{"formula": "Rb₅O₂", "sg": "C2/c", "xc": "r2SCAN+rVV10", "remark": "with most of the surface rearranged", "elongation of the equilibrium crystal shape": 1.17, "particle flatness (Wulff model)": 1.06, "average surface energy γ_avg of the Wulff particle [J/m^2]": 0.13, "energy of formation for a particle 5 nanometres in size [eV/atom]": -0.862}
{"formula": "SrIn4", "sg": "I4/mmm", "xc": "r2SCAN+rVV10", "elongation of the equilibrium crystal shape": 1.08, "particle flatness (Wulff model)": 1, "Wulff area fraction of the main facet family [%]": 56, "average surface energy γ_avg of the Wulff particle [J/m^2]": 0.60, "energy of formation for a particle 5 nanometres in size [eV/atom]": -0.267, "degree of sphericity of the equilibrium crystal habit": 0.94}
{"formula": "K2Mo2O7", "sg": "P-1", "xc": "r2SCAN", "elongation of the equilibrium crystal shape": 1.13, "particle flatness (Wulff model)": 1.234, "Wulff area fraction of the main facet family [%]": 21, "average surface energy γ_avg of the Wulff particle [J/m^2]": 0.30, "energy of formation for a particle 5 nanometres in size [eV/atom]": -2.211, "degree of sphericity of the equilibrium crystal habit": 0.92}
{"formula": "TmSrF₅", "sg": "C2/c", "xc": "r2SCAN", "elongation of the equilibrium crystal shape": 1.16, "particle flatness (Wulff model)": 1.12, "Wulff area fraction of the main facet family [%]": 23, "average surface energy γ_avg of the Wulff particle [J/m^2]": 0.65, "energy of formation for a particle 5 nanometres in size [eV/atom]": -4.369, "degree of sphericity of the equilibrium crystal habit": 0.92}
{"formula": "C15 Ni₂Hf", "xc": "r2SCAN", "elongation of the equilibrium crystal shape": 1, "particle flatness (Wulff model)": 1, "Wulff area fraction of the main facet family [%]": 35, "average surface energy γ_avg of the Wulff particle [J/m^2]": 2.328, "energy of formation for a particle 5 nanometres in size [eV/atom]": -0.221, "degree of sphericity of the equilibrium crystal habit": 0.99}
{"formula": "La2Pt7In12", "sg": "P-6", "xc": "r2SCAN+rVV10", "elongation of the equilibrium crystal shape": 1, "particle flatness (Wulff model)": 1.122, "Wulff area fraction of the main facet family [%]": 32, "average surface energy γ_avg of the Wulff particle [J/m^2]": 1.13, "energy of formation for a particle 5 nanometres in size [eV/atom]": -0.520, "degree of sphericity of the equilibrium crystal habit": 0.97}
{"formula": "GdBi3", "sg": "P63/mmc", "xc": "r2SCAN+rVV10", "elongation of the equilibrium crystal shape": 1.14, "particle flatness (Wulff model)": 1, "Wulff area fraction of the main facet family [%]": 43, "average surface energy γ_avg of the Wulff particle [J/m^2]": 0.557, "energy of formation for a particle 5 nanometres in size [eV/atom]": -0.279, "degree of sphericity of the equilibrium crystal habit": 0.94}
{"formula": "Y4CdS2", "sg": "Cmcm", "xc": "r2SCAN", "elongation of the equilibrium crystal shape": 1.11, "particle flatness (Wulff model)": 1.03, "Wulff area fraction of the main facet family [%]": 52, "average surface energy γ_avg of the Wulff particle [J/m^2]": 0.975, "energy of formation for a particle 5 nanometres in size [eV/atom]": -1.237, "degree of sphericity of the equilibrium crystal habit": 0.90}
{"formula": "Zr₄GaN₃", "sg": "P6₃/mmc", "xc": "r2SCAN+rVV10", "elongation of the equilibrium crystal shape": 1.23, "particle flatness (Wulff model)": 1, "Wulff area fraction of the main facet family [%]": 36, "average surface energy γ_avg of the Wulff particle [J/m^2]": 2.196, "energy of formation for a particle 5 nanometres in size [eV/atom]": -1.430, "degree of sphericity of the equilibrium crystal habit": 0.94}
{"formula": "TlY₄S₂", "sg": "Cmcm", "xc": "r2SCAN", "elongation of the equilibrium crystal shape": 1.12, "particle flatness (Wulff model)": 1.01, "Wulff area fraction of the main facet family [%]": 51, "average surface energy γ_avg of the Wulff particle [J/m^2]": 0.942, "energy of formation for a particle 5 nanometres in size [eV/atom]": -1.308, "degree of sphericity of the equilibrium crystal habit": 0.89}
{"formula": "DyCd2", "sg": "P6/mmm", "xc": "r2SCAN", "elongation of the equilibrium crystal shape": 1, "particle flatness (Wulff model)": 1.25, "average surface energy γ_avg of the Wulff particle [J/m^2]": 1.04, "energy of formation for a particle 5 nanometres in size [eV/atom]": -0.181, "degree of sphericity of the equilibrium crystal habit": 0.95, "proportion of the equilibrium crystal habit covered by {0001} faces [%]": 1.7}
{"formula": "Ni8GeSi7", "sg": "P-1", "xc": "r2SCAN", "elongation of the equilibrium crystal shape": 1.13, "particle flatness (Wulff model)": 1.04, "average surface energy γ_avg of the Wulff particle [J/m^2]": 1.78, "energy of formation for a particle 5 nanometres in size [eV/atom]": -0.274, "degree of sphericity of the equilibrium crystal habit": 0.95}
{"formula": "In₃Cd₂Co₂Zr₄", "sg": "P2/m", "xc": "r2SCAN", "elongation of the equilibrium crystal shape": 1.08, "particle flatness (Wulff model)": 1.17, "Wulff area fraction of the main facet family [%]": 17, "average surface energy γ_avg of the Wulff particle [J/m^2]": 1.34, "energy of formation for a particle 5 nanometres in size [eV/atom]": -0.098, "degree of sphericity of the equilibrium crystal habit": 0.93}
{"formula": "ZrGe₂", "sg": "Cmcm", "xc": "r2SCAN", "elongation of the equilibrium crystal shape": 1.04, "particle flatness (Wulff model)": 1.184, "Wulff area fraction of the main facet family [%]": 29, "average surface energy γ_avg of the Wulff particle [J/m^2]": 1.25, "energy of formation for a particle 5 nanometres in size [eV/atom]": -0.443, "degree of sphericity of the equilibrium crystal habit": 0.94}
{"formula": "WYN₂", "sg": "Pnma", "xc": "r2SCAN", "elongation of the equilibrium crystal shape": 1.07, "particle flatness (Wulff model)": 1.094, "Wulff area fraction of the main facet family [%]": 19, "average surface energy γ_avg of the Wulff particle [J/m^2]": 1.89, "energy of formation for a particle 5 nanometres in size [eV/atom]": -1.080, "degree of sphericity of the equilibrium crystal habit": 0.95}
{"formula": "Fe7Al", "sg": "I4/mmm", "xc": "r2SCAN", "elongation of the equilibrium crystal shape": 1, "particle flatness (Wulff model)": 1.04, "average surface energy γ_avg of the Wulff particle [J/m^2]": 2.42, "energy of formation for a particle 5 nanometres in size [eV/atom]": 0.124, "degree of sphericity of the equilibrium crystal habit": 0.97}
{"formula": "ZrSc₂N₃", "sg": "Immm", "xc": "r2SCAN+rVV10", "elongation of the equilibrium crystal shape": 1.01, "particle flatness (Wulff model)": 1.001, "average surface energy γ_avg of the Wulff particle [J/m^2]": 1.73, "energy of formation for a particle 5 nanometres in size [eV/atom]": -2.039, "degree of sphericity of the equilibrium crystal habit": 0.81}
{"formula": "AlWO4", "sg": "C2/m", "xc": "r2SCAN", "elongation of the equilibrium crystal shape": 1.12, "particle flatness (Wulff model)": 1.51, "Wulff area fraction of the main facet family [%]": 36, "average surface energy γ_avg of the Wulff particle [J/m^2]": 1.467, "energy of formation for a particle 5 nanometres in size [eV/atom]": -2.583, "degree of sphericity of the equilibrium crystal habit": 0.89}
{"formula": "HgCu₂GeSe₃S", "sg": "Cm", "xc": "r2SCAN+rVV10", "elongation of the equilibrium crystal shape": 1.01, "particle flatness (Wulff model)": 1.16, "Wulff area fraction of the main facet family [%]": 24, "average surface energy γ_avg of the Wulff particle [J/m^2]": 0.54, "energy of formation for a particle 5 nanometres in size [eV/atom]": -0.213, "degree of sphericity of the equilibrium crystal habit": 0.939}
{"formula": "Nb₅ZrBa₃O₁₂", "sg": "P4/nmm", "xc": "r2SCAN", "elongation of the equilibrium crystal shape": 1, "particle flatness (Wulff model)": 1.121, "Wulff area fraction of the main facet family [%]": 36, "average surface energy γ_avg of the Wulff particle [J/m^2]": 1.33, "energy of formation for a particle 5 nanometres in size [eV/atom]": -2.844, "degree of sphericity of the equilibrium crystal habit": 0.87}
{"formula": "ordered Hf₀.₇₅Zr₀.₂₅N", "sg": "P6₃/mmc", "xc": "r2SCAN", "elongation of the equilibrium crystal shape": 1.24, "particle flatness (Wulff model)": 1, "Wulff area fraction of the main facet family [%]": 46, "average surface energy γ_avg of the Wulff particle [J/m^2]": 2.13, "energy of formation for a particle 5 nanometres in size [eV/atom]": -1.715, "degree of sphericity of the equilibrium crystal habit": 0.94}
{"formula": "HgYCsSe₃", "sg": "Cmcm", "xc": "r2SCAN+rVV10", "elongation of the equilibrium crystal shape": 1.14, "particle flatness (Wulff model)": 1.25, "Wulff area fraction of the main facet family [%]": 33, "average surface energy γ_avg of the Wulff particle [J/m^2]": 0.44, "energy of formation for a particle 5 nanometres in size [eV/atom]": -1.352, "degree of sphericity of the equilibrium crystal habit": 0.90}
{"formula": "CoTi₂Zr", "sg": "Cmcm", "xc": "r2SCAN", "elongation of the equilibrium crystal shape": 1.01, "particle flatness (Wulff model)": 1, "Wulff area fraction of the main facet family [%]": 15, "average surface energy γ_avg of the Wulff particle [J/m^2]": 2.106, "energy of formation for a particle 5 nanometres in size [eV/atom]": 0.113, "degree of sphericity of the equilibrium crystal habit": 0.97}
{"formula": "Zr₃O", "sg": "P6₃22", "xc": "r2SCAN", "elongation of the equilibrium crystal shape": 1.06, "particle flatness (Wulff model)": 1, "average surface energy γ_avg of the Wulff particle [J/m^2]": 1.82, "energy of formation for a particle 5 nanometres in size [eV/atom]": -1.256, "degree of sphericity of the equilibrium crystal habit": 0.95, "proportion of the equilibrium crystal habit covered by {0001} faces [%]": 9.3}
{"formula": "Cd₆Ag₆Ca", "sg": "Immm", "xc": "r2SCAN+rVV10", "elongation of the equilibrium crystal shape": 1.01, "particle flatness (Wulff model)": 1.04, "Wulff area fraction of the main facet family [%]": 15, "average surface energy γ_avg of the Wulff particle [J/m^2]": 1.035, "energy of formation for a particle 5 nanometres in size [eV/atom]": 0.025, "degree of sphericity of the equilibrium crystal habit": 0.97}
{"formula": "Mg2ZrRh3", "sg": "P-3m1", "xc": "r2SCAN", "elongation of the equilibrium crystal shape": 1.02, "particle flatness (Wulff model)": 1, "average surface energy γ_avg of the Wulff particle [J/m^2]": 1.896, "energy of formation for a particle 5 nanometres in size [eV/atom]": -0.522, "degree of sphericity of the equilibrium crystal habit": 0.95}
{"formula": "TiCu₂Te₃", "sg": "C2/m", "xc": "r2SCAN+rVV10", "elongation of the equilibrium crystal shape": 1.12, "particle flatness (Wulff model)": 1.87, "Wulff area fraction of the main facet family [%]": 43, "average surface energy γ_avg of the Wulff particle [J/m^2]": 0.453, "energy of formation for a particle 5 nanometres in size [eV/atom]": -0.390, "degree of sphericity of the equilibrium crystal habit": 0.83}
{"formula": "Ta₂Zr₃C₅", "sg": "R3̄m", "xc": "r2SCAN+rVV10", "elongation of the equilibrium crystal shape": 1.01, "particle flatness (Wulff model)": 1, "Wulff area fraction of the main facet family [%]": 100, "average surface energy γ_avg of the Wulff particle [J/m^2]": 1.92, "energy of formation for a particle 5 nanometres in size [eV/atom]": -0.732, "degree of sphericity of the equilibrium crystal habit": 0.81}
{"formula": "SnCd₂Pm", "sg": "P4/mmm", "xc": "r2SCAN+rVV10", "elongation of the equilibrium crystal shape": 1, "particle flatness (Wulff model)": 1.178, "Wulff area fraction of the main facet family [%]": 35, "average surface energy γ_avg of the Wulff particle [J/m^2]": 1.09, "energy of formation for a particle 5 nanometres in size [eV/atom]": -0.313, "degree of sphericity of the equilibrium crystal habit": 0.96}
{"formula": "Zr₂Hf₂O", "sg": "P4/mmm", "xc": "r2SCAN", "elongation of the equilibrium crystal shape": 1.02, "particle flatness (Wulff model)": 1, "average surface energy γ_avg of the Wulff particle [J/m^2]": 1.798, "energy of formation for a particle 5 nanometres in size [eV/atom]": -0.893, "degree of sphericity of the equilibrium crystal habit": 0.94}
{"formula": "π-GdBO₃", "sg": "C2/c", "xc": "r2SCAN", "elongation of the equilibrium crystal shape": 1.58, "particle flatness (Wulff model)": 1.029, "Wulff area fraction of the main facet family [%]": 45, "average surface energy γ_avg of the Wulff particle [J/m^2]": 1.03, "energy of formation for a particle 5 nanometres in size [eV/atom]": -3.212, "degree of sphericity of the equilibrium crystal habit": 0.89}
{"formula": "Ag₂KPS₄", "sg": "I4̄2m", "xc": "r2SCAN+rVV10", "elongation of the equilibrium crystal shape": 1, "particle flatness (Wulff model)": 1.02, "Wulff area fraction of the main facet family [%]": 47, "average surface energy γ_avg of the Wulff particle [J/m^2]": 0.37, "energy of formation for a particle 5 nanometres in size [eV/atom]": -0.525, "degree of sphericity of the equilibrium crystal habit": 0.90}